Computed values

Bi$_3$Ba$_2$SbO$_8$ (space group Cm, #8) was studied in HSE06+D3(BJ) (remark: doubtful: it includes the strain energy of another functional's geometry), where its excess enthalpy over a mechanical mixture of C2/m BaBi$_2$O$_4$ and C2/m BaSb$_2$O$_4$ equals 1.245 meV atom⁻¹. The (001) surface of TiPtAu (space group P4/nmm) (8.5 Å film) was studied in TM (remark: doubtful: it includes the strain energy of another functional's geometry), where its surface energy σ equals 2.11 J/m^2.